Calculated properties

Crystal & Space group & System & Method & Magnetic moment [μB/atom] \\
\hline
HgCr2O4 & I41/amd & -2% biaxial strain in the (100) plane & HSE06 & 0.00 \\
B2 PuS & - & - & PBEsol+SOC & 2.71 \\